1. Cu2O [Pn-3m], N on O's site next to Zn on Cu's site, charge 0, C3v symmetry, local vibrational mode: the 2nd highest of 2, 2-fold degenerate: PBEsol at r²SCAN's lattice (remark: its lab check passed, but had no case like this) harmonic frequency 684 cm-1
2. Ni atom dissolved interstitially in amorphous MgAl₂O₄, net charge -1, mean of per-cell minimum-energy sites: r2SCAN (remark: a learned potential made the glass) net Bader charge of Ni -0.60 e, net spin magnetization 1 μB
3. gas-phase abstraction Rh(EtCp)(chd) + Br → Rh(cyclo[C(CHCH3)CHCHCHCH])(chd) + HBr, chd: 1,3-cyclohexadiene: transition-state theory with Eckart tunneling on r²SCAN-D4//ωB97X-D3(BJ) (remark: not checked against measurements; overstated, as the saddle lies below the reactants) log10 of the high-pressure-limit rate constant (cm³ molecule⁻¹ s⁻¹) at 100 °C -9.6, log10 of the high-pressure-limit rate constant (cm³ molecule⁻¹ s⁻¹) at 200 °C -9.5, log10 of the high-pressure-limit rate constant (cm³ molecule⁻¹ s⁻¹) at 300 °C -9.5, log10 of the high-pressure-limit rate constant (cm³ molecule⁻¹ s⁻¹) at 400 °C -9.4
4. hexagonal lanthanum oxide [P3̄m1], point defect C(O), spin state with total moment 1 μB for defect charge +5 and 0 μB for defect charge +4, metastable form of the defect at charge +4: HISS + one-dimensional multiphonon theory with HSE06 coupling (remark: one charge is never the lowest (negative U); an unsure charge correction; other routes probably dominate; such values missed their lab check badly, and real capture can be far faster) direct MPE electron capture cross section at 300 K (initial charge +5) 2.1e-17 cm²
5. (101̄0) surface of AlN with one OH group on each outermost aluminum atom and one hydrogen atom on each outermost nitrogen atom, reaction O-H* + TiCl4 → O-TiCl3* + HCl (first ligand exchange), simulation box cross-sectional area: 0.93 nm2: r²SCAN+rVV10 (remark: other bonds change too) d(Ti–O) of the new bond in the product 2.13 Å
6. oxygen vacancy in amorphous indium–zinc oxide (In:Zn atomic ratio 1:2), averaged over samples: DD-PBE0 + transition-state theory with r²SCAN prefactors (remark: a learned potential made the glass; not checked against measurements) common logarithm of the defect's diffusion coefficient in cm² s⁻¹, charge state +2, 100 °C -18.0
7. one additional F atom incorporated in an amorphous TaC matrix, neglecting quantum-mechanical tunneling, mean for the set of cells: r²SCAN + harmonic transition-state theory (remark: not checked against measurements; a site's energy may be too low, if the glass itself settled; a most stable site has a host atom moved to another place, and a lower one may have been missed; an unconverged hop may be higher; leaves out a cell with no converged saddle; for H in metallic glasses such barriers are mostly above the measured ones; a learned potential made the glass; may be off by several orders of magnitude) log₁₀ D (D in m²/s) at 25 °C -62.8, log₁₀ D (D in m²/s) at 100 °C -51.6, log₁₀ D (D in m²/s) at 400 °C -31.7
8. C vacancy near the nitrided SiO₂/4H-SiC interfaces on both polar faces, 5.8 Å into the 4H-SiC from interface 2, the C face, (000-1), of 4H-SiC against nitrided SiO2, at a site bonded to 4 Si: HSE06 (remark: one site in one model; this method missed its lab check) E_opt(+2 → +1) above EV of 4H-SiC 2.05 eV, energy gained by relaxing the defect in charge state +1 from the geometry of charge state +2 0.51 eV, E_opt(+1 → +2) above EV of 4H-SiC 0.88 eV, energy gained by relaxing the defect in charge state +2 from the geometry of charge state +1 0.66 eV, ΔQ (+2/+1) 2.1 amu^½ Å
9. gas-phase ligand exchange MoO₂F₂ + CH₃CH(CH₃)OH → MoO₂(CH₃CH(CH₃)O)F + HF: ωB97M-V//ωB97X-D3(BJ) (remark: this method missed its lab check on activation energies) enthalpy of activation at 298 K (singlet pathway, from separated reactants) 0.5 kJ/mol
10. V at the Mo(110)/β-Si₃N₄(0001) coincidence interface, solute coverage 1 atom per 1.05 nm², 15:2 coincidence cell, 19.5° rotation, Si₃N₄ strained 3.6% and 1.5%: r2SCAN (remark: not checked against measurements; an idealized interface, with no sites tried inside the Si3N4; the fracture surfaces are metastable; the parted face has a broken bond, near which the guest sits; includes a transfer of charge that parted faces wouldn't have) ΔE_seg (free surface) for a solute moving from a bulk Mo substitutional site onto the Si₃N₄ fracture surface, negative if bound -2.29 eV
11. bixbyite-phase Y₂O₃(111) after hydroxylation, with 3.1 OH/nm² in bridging positions, C atom (in C5HF6O2; bonded to 3 F and C; one of 2 alike) of reacted hexafluoroacetylacetone (enol) (split into C5HF6O2 (on Y) and H (on O)), areal coverage of 0.52 per square nanometer: r²SCAN on r²SCAN+rVV10 geometries (remark: other products may be lower) net Bader charge of the carbon atom in the ground state 1.82 e, max–min spread in initial-state C 1s chemical shifts among like atoms 0.18 eV
12. ScAl [Pm3̄m], point defect Re(Sc), rich limits from the elemental reference phases or the onset of spontaneous vacancy formation, neglecting secondary compound phases: r2SCAN (remark: not checked against measurements) solution energy of Re under Sc-rich conditions, relative to bulk Re 1.77 eV, solution energy of Re under Al-rich conditions, relative to bulk Re 0.79 eV